Computed values

PET-MAD-S 1.6 (machine-learned potential) predicts that a neutral Se vacancy (VSe) (site 2 of 3) in a sheet of In4S2Se3Te (20-atom cell, from the pure elements) has a defect formation energy of 1.68 eV.
r2SCAN gives a neutral Si vacancy (VSi) (site 1 of 8) in Sn3Ge3Si8 [#1] (42-atom cell, from the pure elements) (remark: doubtful: it includes the strain energy of another functional's geometry) a defect formation energy of 3.44 eV.
HSE06 gives a neutral Te-on-Cd antisite defect (TeCd) in Zn3CdS2Te2 [#6] (32-atom cell, from the pure elements) a defect formation energy of 2.72 eV.
PET-OMat-S (machine-learned potential) gives a neutral S vacancy in FeNi2S4 [I41/amd] (28-atom cell, from the pure elements) a defect formation energy of 1.97 eV.
optB86b-vdW gives a neutral B interstitial in RuRh2Al3 [P4/mmm] (24-atom cell, from the pure elements) (remark: doubtful: it includes the strain energy of another functional's geometry) a defect formation energy of 2.30 eV.
optPBE-vdW predicts that a neutral Tl-on-P antisite defect (TlP) in TlPt5P [#123] (28-atom cell, from the pure elements) (remark: doubtful: it includes the strain energy of another functional's geometry) has a defect formation energy of 3.85 eV.
MACE-MPA-0 (machine-learned potential) gives a neutral Zr-on-Ba antisite defect (ZrBa) in ZrYBa2O6 [#12] (30-atom cell, from the pure elements) a defect formation energy of -4.90 eV.
r2SCAN gives a neutral Sc vacancy (VSc) (site 2 of 2) in GaIn2Sc3N6 [#164] (36-atom cell, from the pure elements) a defect formation energy of 10.25 eV.
PBEsol gives a neutral Cu vacancy (VCu) (next to 8 Al and 3 Pt) in Al6Cu2NiPt [#156] (30-atom cell, from the pure elements) a defect formation energy of 0.76 eV.
r2SCAN predicts that a neutral As vacancy (VAs) (site 3 of 4) in Ga3PAs2 [#6] (24-atom cell, from the pure elements) has a defect formation energy of 3.45 eV.
LDA predicts that a neutral P vacancy (site 3 of 5) in In7GaP5As3 [P3m1] (48-atom cell, from the pure elements) (remark: doubtful: it includes the strain energy of another functional's geometry) has a defect formation energy of 2.64 eV.
vdW-DF-C09 gives the neutral Au self-interstitial (Au_i) in Sn6CuAu2Ni3 [#162] (36-atom cell, from the pure elements) (remark: doubtful: it includes the strain energy of another functional's geometry) a defect formation energy of 0.00 eV.
HSE06 gives a neutral Mg vacancy in MgLaCu2Si2 [C2/m] (24-atom cell, from the pure elements) (remark: doubtful: it includes the strain energy of another functional's geometry) a defect formation energy of 2.15 eV.
r2SCAN predicts that a neutral Nb vacancy (VNb) (next to 12 Fe and 4 Nb) in AlCoFe7Nb3 [#156] (36-atom cell, from the pure elements) (remark: not the ground state) has a defect formation energy of 3.06 eV.
HSE06 gives neutral F in an interstitial position (F_i) in WRuO5 [#51] (28-atom cell, from the pure elements) (remark: doubtful: it includes the strain energy of another functional's geometry) a defect formation energy of 0.07 eV.
LDA predicts that a neutral Mg-on-In antisite defect (MgIn) (next to 1 Al, 4 In and 7 Mg) in AlIn6Mg5 [#71] (36-atom cell, from the pure elements) (remark: doubtful: it includes the strain energy of another functional's geometry) has a defect formation energy of 0.04 eV.
r2SCAN+SOC predicts that a neutral Cd vacancy (VCd) (site 3 of 3) in ZnCd3Se2Te2 [#25] (32-atom cell, from the pure elements) (remark: doubtful: it includes the strain energy of another functional's geometry) has a defect formation energy of 2.81 eV.
HSE06 gives the neutral Sn self-interstitial (Sn_i) in Sn3Nb2Zr3 [#193] (32-atom cell, from the pure elements) (remark: doubtful: it includes the strain energy of another functional's geometry) a defect formation energy of -0.06 eV.
PET-OMAD-S (machine-learned potential) gives the neutral C self-interstitial (C_i) in ZnAuNb4C2 [#187] (32-atom cell, from the pure elements) a defect formation energy of 1.11 eV.
vdW-DF-cx predicts that neutral O in an interstitial position (O_i) in Ga2BaSi2 [#63] (30-atom cell, from the pure elements) (remark: doubtful: it includes the strain energy of another functional's geometry) has a defect formation energy of -3.53 eV.
HSE06 predicts that a neutral C vacancy (VC) (site 3 of 4) in MoTa6C7 [#12] (42-atom cell, from the pure elements) (remark: doubtful: it includes the strain energy of another functional's geometry) has a defect formation energy of 0.23 eV.
r2SCAN gives a neutral Pd vacancy (next to 2 Al, 2 Hf and 8 Pd) in HfPd8Al2 [Immm] (33-atom cell, from the pure elements) a defect formation energy of 1.40 eV.
r2SCAN gives a neutral O vacancy (Vac_O) (site 3 of 3) in VScP2O8 [#12] (36-atom cell, from the pure elements) a defect formation energy of 5.47 eV.
PBEsol gives a neutral Co vacancy (VCo) (site 1 of 3) in PtCo5Mn6 [#71] (24-atom cell, from the pure elements) a defect formation energy of 1.73 eV.